Calculated properties

Q: What does r²SCAN+rVV10 give for the etch step (*Si)3Si(CH3) + HCl(g) → (*Si)3SiCl + CH4(g) (HCl replacing CH3) on Si(111), with one CH3 on each top Si atom (1.15 nm² cell)?
A: The bond length d_Si–Cl in the product for the bond formed in the reaction is 2.13 angstrom.